Computed values

r2SCAN meta-GGA predicts that Pd3Pt2In2 in C2/m, #12 has a field gradient Vzz (In) of 5.02 ×10²¹ V/m², a field gradient's asymmetry (In) of 0.13, a quadrupole coupling size (In) of 93.7 MHz and a highest NQR line (In) of 15.6 MHz.